DFT results

amorphous InGaZnO$_4$ generated with a cooling rate of 3 K/ps, 24 Ga atoms, melt-quench model no. 3, without defects
functional: r²SCAN
remark: such values missed their lab check; a learned potential made the glass
mean absolute ⁷¹Ga quadrupolar coupling constant C_Q over all sites: 14.9 MHz
mean gallium-71 quadrupolar coupling magnitude C_Q for the 15 atoms with 4 oxygen nearest neighbours: 15.2 MHz
mean gallium-71 quadrupolar coupling magnitude C_Q for the 9 atoms with 5 oxygen nearest neighbours: 14.2 MHz